Simulation summary

A vacancy on the N sublattice in gallium mononitride (charge 0, spin 1/2, about Cs symmetry, nucleus: Ga with 3 N at 1.95 to 2.00 Å, 3.16 Å from the atom with the most spin, mean of 2 alike) was studied in PBEsol on HSE06 geometries (remark: the isotropic part lacks core polarization), where its isotropic ⁶⁹Ga hyperfine coupling a equals 681 MHz and its axial ⁶⁹Ga hyperfine coupling b (A∥ = a + 2b) equals 26.5 MHz.
Within r2SCAN on HSE06 geometries, Cr incorporated on the Ga sublattice in β-gallium sesquioxide (charge +1, spin 1, on the Ga site with 6 O at a mean 2.00 Å, about Cs symmetry, nucleus: Ga with 4 O at 1.83 to 1.86 Å, 3.33 Å from the atom with the most spin, mean of 2 alike) (remark: the isotropic part lacks core polarization; in a test radical the isotropic part was over 25% off the all-electron value) is found to have an isotropic ⁶⁹Ga hyperfine coupling a of 24.5 MHz and an axial ⁶⁹Ga hyperfine coupling b (A∥ = a + 2b) of 1.37 MHz.